Simulation summary

[PBE0-D3(BJ)//ωB97X-D3(BJ)] ionizing collision of an electron with a free WF molecule yielding W + F⁺ + 2e (remark: not checked against measurements; a ground state's spin is unsure): thermodynamic threshold (T = 0 K) = 22.68 eV
[ωB97M-V//ωB97X-D3(BJ)] electron-impact ion-pair formation from gas-phase Si2H5(NiPr2) yielding SiH2(NiPr2)⁺ and SiH3⁻, parent molecule: (diisopropylamino)disilane (remark: not checked against measurements): thermodynamic threshold (T = 0 K) = 7.64 eV
[ωB97M-V//ωB97X-D3(BJ)] reaction MnBr(CO)2(g) + e⁻ → MnBr(CO)(g) + CO⁺(g) + 2e⁻ (remark: not checked against measurements): thermodynamic threshold (T = 0 K) = 14.84 eV
[B2GP-PLYP-D3(BJ)//ωB97X-D3(BJ)] gas-phase dissociative electron attachment e⁻ + Hdmap → (CH3)2NCH2C(CH3)OH + H⁻, parent molecule: 1-dimethylamino-2-propanol (remark: not checked against measurements): thermodynamic threshold (T = 0 K) = 3.29 eV
[ωB97M-V//ωB97X-D3(BJ)] gas-phase dissociative ionization e⁻ + PhEt → Ph⁺ + C2H5 + 2 e⁻, parent molecule: ethylbenzene: thermodynamic threshold (T = 0 K) = 12.42 eV
[B2GP-PLYP-D3(BJ)//ωB97X-D3(BJ)] Br⁻ production by DEA to gas-phase CCl2Br with CCl2 as the neutral fragment (remark: not checked against measurements): thermodynamic threshold (T = 0 K) = -0.97 eV
[B2GP-PLYP-D3(BJ)//ωB97X-D3(BJ)] gas-phase dissociative ionization e⁻ + GaH3(py) → GaH2(py)⁺ + H + 2 e⁻, py: pyridine (remark: not checked against measurements): thermodynamic threshold (T = 0 K) = 8.43 eV
[r2SCAN-D4//ωB97X-D3(BJ)] gas-phase ion-pair formation e⁻ + Hf(NMe2)2(OH)2 → Hf(NMe2)2(OH)⁺ + OH⁻ + e⁻ (remark: not checked against measurements): thermodynamic threshold (T = 0 K) = 9.52 eV
[CCSD(T)//ωB97X-D3(BJ)] gas-phase ion-pair dissociation e⁻ + SiHClBr2 → SiHBr2⁺ + Cl⁻ + e⁻ (remark: not checked against measurements): thermodynamic threshold (T = 0 K) = 8.70 eV
[B2GP-PLYP-D3(BJ)//ωB97X-D3(BJ)] reaction Zn(SH)2(g) + e⁻ → Zn(SH)(g) + SH⁺(g) + 2e⁻ (remark: not checked against measurements): thermodynamic threshold (T = 0 K) = 13.80 eV
[CCSD(T)//ωB97X-D3(BJ)] gas-phase dissociative ionization e⁻ + Mg(tBu)Cl → MgCl⁺ + tBu + 2 e⁻ (remark: not checked against measurements): thermodynamic threshold (T = 0 K) = 9.84 eV
[ωB97M-V//ωB97X-D3(BJ)] gas-phase dissociative ionization e⁻ + SiCpMe2 → SiMe2⁺ + Cp + 2 e⁻ (remark: not checked against measurements): thermodynamic threshold (T = 0 K) = 9.60 eV
[PBE0-D3(BJ)//ωB97X-D3(BJ)] the gas-phase dissociative electron attachment e⁻ + Ir(MeCp)(C4H6) → Ir(C4H6)⁻ + MeCp, ligand: butadiene (remark: not checked against measurements): thermodynamic threshold (T = 0 K) = 4.36 eV
[CCSD(T)//ωB97X-D3(BJ)] gas-phase dissociative ionization e⁻ + AlMe(OiPr) → AlMe + OiPr⁺ (rearranged) + 2 e⁻ (remark: not checked against measurements): thermodynamic threshold (T = 0 K) = 9.12 eV
[ωB97M-V//ωB97X-D3(BJ)] gas-phase dissociative electron attachment e⁻ + HNEt2 → CH3CHNHCH2CH3⁻ + H, parent molecule: diethylamine (remark: not checked against measurements): thermodynamic threshold (T = 0 K) = 4.22 eV
[r2SCAN-D4//ωB97X-D3(BJ)] gas-phase ion-pair formation e⁻ + InHMe → InH⁺ + CH3⁻ + e⁻ (remark: not checked against measurements): thermodynamic threshold (T = 0 K) = 9.12 eV
[r2SCAN-D4//ωB97X-D3(BJ)] the gas-phase dissociative ionization e⁻ + ReOF4 → ReOF3 + F⁺ + 2 e⁻ (remark: not checked against measurements): thermodynamic threshold (T = 0 K) = 22.48 eV
[ωB97M-V//ωB97X-D3(BJ)] gas-phase ion-pair formation e⁻ + CoCp(CO) → CoCp⁻ + CO⁺ + e⁻ (remark: not checked against measurements; a structure keeps a stray imaginary mode): thermodynamic threshold (T = 0 K) = 15.30 eV
[r2SCAN-D4//ωB97X-D3(BJ)] gas-phase dissociative electron attachment e⁻ + InH2(OMe) → InH2⁻ + OCH3 (remark: not checked against measurements): thermodynamic threshold (T = 0 K) = 1.81 eV
[ωB97M-V//ωB97X-D3(BJ)] dissociative electron ionisation of an isolated CH2FCF3 molecule giving neutral CH2FCF2, F⁺ and 2 outgoing electrons, parent molecule: 1,1,1,2-tetrafluoroethane: thermodynamic threshold (T = 0 K) = 22.82 eV
[r2SCAN-D4//ωB97X-D3(BJ)] gas-phase ion-pair formation e⁻ + ZnEt(tBu) → Zn(tBu)⁺ + C2H5⁻ + e⁻ (remark: not checked against measurements): thermodynamic threshold (T = 0 K) = 9.49 eV
[B2GP-PLYP-D3(BJ)//ωB97X-D3(BJ)] dissociative electron ionisation of an isolated SeCl(SH) molecule giving neutral Se(SH), Cl⁺ and 2 outgoing electrons (remark: not checked against measurements): thermodynamic threshold (T = 0 K) = 15.20 eV
[r2SCAN-D4//ωB97X-D3(BJ)] gas-phase ion-pair formation e⁻ + SeCl(NHMe) → Se(NHMe)⁺ + Cl⁻ + e⁻ (remark: not checked against measurements): thermodynamic threshold (T = 0 K) = 7.16 eV
[ωB97M-V//ωB97X-D3(BJ)] gas-phase dissociative electron attachment e⁻ + GaF3(NHMe2) → GaF2(NHMe2) + F⁻ (remark: not checked against measurements): thermodynamic threshold (T = 0 K) = 2.32 eV
[r2SCAN-D4//ωB97X-D3(BJ)] reaction RhI(CO)3(g) + e⁻ → Rh(CO)3⁺(g) + I(g) + 2e⁻ (remark: not checked against measurements): thermodynamic threshold (T = 0 K) = 10.42 eV
[r2SCAN-D4//ωB97X-D3(BJ)] gas-phase ion-pair formation e⁻ + 1,4-C6H4F2 → C6H4F⁺ (SMILES Fc1cc[c]cc1) + F⁻ + e⁻, parent molecule: 1,4-difluorobenzene (remark: not checked against measurements): thermodynamic threshold (T = 0 K) = 10.61 eV
[B2GP-PLYP-D3(BJ)//ωB97X-D3(BJ)] the gas-phase dissociative ionization e⁻ + HNiPr2 → NiPr2 + H⁺ + 2 e⁻, parent molecule: diisopropylamine (remark: this method's mean absolute error is over its lab check's limit): thermodynamic threshold (T = 0 K) = 17.47 eV
[CCSD(T)//ωB97X-D3(BJ)] gas-phase dissociative attachment (e + B(NH2)2 → NH2⁻ + B(NH2)) (remark: not checked against measurements): thermodynamic threshold (T = 0 K) = 3.06 eV
[B2GP-PLYP-D3(BJ)//ωB97X-D3(BJ)] gas-phase DI process e⁻ + W(NH2)2 → 2e⁻ + W(NH2)⁺ + NH2 (remark: not checked against measurements; a ground state's spin is unsure): thermodynamic threshold (T = 0 K) = 10.79 eV
[PBE0-D3(BJ)//ωB97X-D3(BJ)] gas-phase dissociative ionization e⁻ + Se(NH2)(NEtMe) → Se(NH2)⁺ + NEtMe + 2 e⁻ (remark: not checked against measurements): thermodynamic threshold (T = 0 K) = 10.42 eV
[CCSD(T)//ωB97X-D3(BJ)] the gas-phase dissociative ionization e⁻ + SiF2(OH)2 → SiF2(OH) + OH⁺ + 2 e⁻ (remark: not checked against measurements): thermodynamic threshold (T = 0 K) = 18.90 eV
[r2SCAN-D4//ωB97X-D3(BJ)] gas-phase ion-pair formation e⁻ + Te(iPr)Cl → Te(iPr)⁺ + Cl⁻ + e⁻ (remark: not checked against measurements): thermodynamic threshold (T = 0 K) = 7.15 eV